Simulation summary

r2SCAN+rVV10 predicts that a Si DB backed by three O atoms near the Si0.75Ge0.25(001)/SiO2 interface, Si0.75Ge0.25 strained to Si (3.6 Å into the amorphous SiO2 from interface 2, total charge 0, reaction: Si-H + H2S → Si-SH + H2) (remark: one path at one site in one model; the products have a lower arrangement; not checked against measurements) has a relative energy of the final state (zero = neutral passivated site alone + H2S gas) of -0.50 eV. r²SCAN gives AlAs:C (F-43m, N_C = 6.8×10²⁰ cm⁻³, 3.12% of As sites) (periodic dopants in the neutral charge state, lattice vectors of the r2SCAN-relaxed undoped host, spin-orbit effects omitted) (remark: not checked against measurements) a depth of the Fermi level below the VBM (pristine host, same hole density, compensating jellium) of 0.143 eV. HSE gives Ge on Al's site next to S on N's site in wurtzite AlN (space group P63mc) (charge +1, spin 1/2, about Cs symmetry, nucleus: Al with 4 N at 1.87 to 1.90 Å, 3.21 Å from the atom with the most spin, mean of 2 alike) (remark: this charge is never the stable one; the isotropic part lacks core polarization) a ²⁷Al isotropic hyperfine coupling constant of 12.9 MHz and a b(²⁷Al) = (A_∥ − A_iso)/2 of 1.37 MHz. RPBE on r2SCAN geometries gives Bi on W's site in WSi2 (space group I4/mmm) (rich limits set by the pure elements or spontaneous vacancies, ignoring other compounds) (remark: not checked against measurements; may not be converged with the cell's size) a solution energy of Bi under W-rich conditions, relative to bulk Bi of 7.50 eV and a solution energy of Bi under Si-rich conditions, relative to bulk Bi of 6.59 eV. a mean-field microkinetic model on optB88-vdW//rev-vdW-DF2 (worse than guessing on published processes) gives thermal ALD of Mo2N on Mo/N-terminated β-Mo2N(001) from MoO2Cl2, then (CH3)2NNH2 (doses: 10 Pa for 2 s then 100 Pa for 10 s, with 5 s purges) (remark: this model missed its lab check; the model lacks some of a nitride's states, so a lack of growth may be false; saturation is unsure, as dense layers rebuild the surface; no growth of Mo2N, with solid MoO2 favoured; that may be false, as this functional puts deposition too far uphill) a net number of Mo atoms deposited per unit area per cycle at 100 °C of 0.00 atoms/nm², a net number of N atoms deposited per unit area per cycle at 100 °C of 0.00 atoms/nm², a net number of Mo atoms deposited per unit area per cycle at 200 °C of 0.00 atoms/nm², a net number of N atoms deposited per unit area per cycle at 200 °C of 0.022 atoms/nm², a net number of Mo atoms deposited per unit area per cycle at 400 °C of 0.057 atoms/nm² and a net number of N atoms deposited per unit area per cycle at 400 °C of 0.057 atoms/nm². r2SCAN+rVV10//rev-vdW-DF2 predicts that the reaction Ru(dmpd)2(g) + 13 O3(g) → Ru(s) + 14 CO2(g) + 11 H2O(g) (dmpd: 2,4-dimethylpentadienyl) (remark: this method missed its lab check, putting depositions too far uphill) has a reaction energy from total electronic energies of -103.42 eV, a Gibbs free energy change at 200 °C for gaseous reactants and products each at 1 bar of -110.36 eV, a Gibbs free energy change at 300 °C for gaseous reactants and products each at 1 bar of -111.92 eV and a Gibbs free energy change at 400 °C for gaseous reactants and products each at 1 bar of -113.45 eV. LC-ωPBE-D3(BJ)/SMD//B3LYP-D4 predicts that Si–N bond cleavage by F⁻ in the silicon nitride cluster model Si(NH2)3-NH2 in aqueous solution (plus 3 explicit H2O, etchant conc. 1 M, proceeding associatively) (remark: this method missed its lab check) has a Gibbs energy ΔG at 25 °C of the third intermediate (an adduct) referenced to infinitely separated reactants of 42.1 kJ mol⁻¹. r2SCAN+rVV10//rev-vdW-DF2 gives H2O* → OH* + H* on Hf/N-terminated HfN(100) (remark: the same calculation in rev-vdW-DF2 missed its lab check) a forward barrier E_a,fwd, referenced to the adsorbed reactant of 0.33 eV and a transition-state energy relative to the gas-phase reactant of -0.57 eV. r2SCAN on r2SCAN+rVV10 geometries gives a C atom (in C6H18HfN3; bonded to 3 H and N; C-N 1.44 Å) of the adsorbed product of the step Hf(NMe2)4 → Hf(NMe2)3* + NMe2* on bare Ta(110) slab (adsorption density 0.81 nm⁻²) (remark: the product may have lower forms; the hole is probably overscreened in this small cell; a charge-transfer final state, so the main line may lie higher) a net Bader charge of the core-ionized carbon atom, core-hole charge included of -0.77 e and a number of electrons gained by the adsorbate on core-hole formation from Bader analysis, which overestimates the charge transfer of 0.69. r²SCAN gives a Zn atom (bonded to 4 O; 3.68 Å from the defect) at interstitial H (charge -1; as a hydroxyl; nearest metals Zn at 2.5 Å, Zn at 2.7 Å, In at 2.8 Å, In at 2.8 Å and In at 2.9 Å) in amorphous In-Zn-O with In:Zn = 5:1 (remark: not checked against measurements; a learned potential made the glass; it may ionize in a larger cell; metals trap two of the electrons, and in HSE06 such forms are almost never as stable as charge +1; without the cell's charged background, about 0.2 eV higher per unit of positive charge; with the core hole its sign may differ) an initial-state contribution to the Zn 1s binding energy shift from the average over Zn atoms in the defect-free film of 0.13 eV and a ΔE_B(Zn 1s, initial state) with respect to the same site in the defect-free cell of 0.04 eV. PBEsol (partly with r2SCAN force constants) + T-matrix and Boltzmann transport predicts that a Mg_i center in monoclinic HfO2 (space group P2_1/c) (q = +2, n_def = 1 × 10²⁰ cm⁻³, no scattering by free carriers) (remark: the same calculation in r2SCAN missed its lab check on dopants that give free carriers; the defect's scattering is probably a little low; the host's anharmonic force constants fit less well than usual) has a ⟨τ_ph-def⁻¹⟩ at 1.5 THz of 3.7 ns⁻¹, a ⟨τ_ph-def⁻¹⟩ at 2 THz of 14 ns⁻¹, a ⟨τ_ph-def⁻¹⟩ at 3 THz of 68 ns⁻¹, a ⟨τ_ph-def⁻¹⟩ at 4 THz of 82 ns⁻¹, a ⟨τ_ph-def⁻¹⟩ at 6 THz of 110 ns⁻¹ and a ⟨τ_ph-def⁻¹⟩ at 8 THz of 110 ns⁻¹. r²SCAN gives Zn on Al's site near the interface of amorphous Al2O3 on amorphous In3GaZn2O8 (0.3 Å into the amorphous In3GaZn2O8 from interface 1, at a site bonded to 5 O, Fermi level at the VBM of amorphous In3GaZn2O8, against hcp Zn and fcc Al) (remark: one site in one model; not checked against measurements) a defect formation energy in charge state 0 of 5.74 eV and a defect formation energy in charge state -1 of 5.99 eV. LDA predicts that a pair of identically oriented GaS monolayers undergoing interlayer slip from AbbA BccB to AbbA CaaC stacking (ε_biaxial = -4%, registry given bottom first, anions in caps) (remark: not checked against measurements) has a monolayer 2D elastic constant C11 of 121.0 N/m and a monolayer 2D elastic constant C12 of 36.5 N/m. PBEsol (partly with r2SCAN force constants) + T-matrix and Boltzmann transport gives Ge on Zn's site in zinc-blende ZnSe (space group F-43m) (neutral, 1e20 defects/cm³) (remark: the same calculation in r2SCAN missed its lab check; from a small supercell, whose images affect the defect strongly) a lattice thermal conductivity at 300 K with defect scattering from the mass difference only of 18.1 W m-1 K-1 and a κ_lat at 300 K with the defect modeled as a pure force-constant perturbation of 9.87 W m-1 K-1. ωB97X-D3(BJ) predicts that gas-phase silyl group transfer between CoCl2 and Si2H6 producing Co(SiH3)Cl and SiH3Cl has a d(Co-Cl) for the reacting bond of reactant 1 of 2.09 Å, a BO_Mayer(Co–Cl) of the reacting bond in reactant 1 of 1.13, a Hirshfeld partial charge on the Co atom of the first reactant of 0.44 e, a bond length r(Si–Si) for the reacting bond of reactant 2 of 2.33 Å, a Mayer bond index of the reacting Si–Si bond of the second reactant of 0.95 and a partial atomic charge (Hirshfeld) on the reacting silicon of the second reactant of 0.2 e. r²SCAN predicts that a Ga atom (bonded to 4 O; 3.96 Å from the defect) at an O vacancy (charge 0; the missing O was bonded to 3 Ga; nearest metals Ga at 1.4 Å, Ga at 1.9 Å, Ga at 2.7 Å, Zn at 3.2 Å and Ga at 3.5 Å) in amorphous Ga-Zn-O with Ga:Zn = 2:1 (remark: not checked against measurements; a learned potential made the glass; with the core hole its sign may differ) has an initial-state contribution to the Ga 1s binding energy shift from the average over Ga atoms in the defect-free film of -0.36 eV and a ΔE_B(Ga 1s, initial state) with respect to the same site in the defect-free cell of -0.50 eV.